{"formula": "Fe4Al3Si", "sg": "No. 123", "case": "(001) slab", "xc": "r²SCAN", "surface energy [J/m²]": 2.34}
{"formula": "CsCl-type ScRh", "xc": "r²SCAN", "density [g/cm³]": 7.42, "cohesive energy [eV/atom]": 5.81, "states at Fermi level [per eV per atom]": 0.272}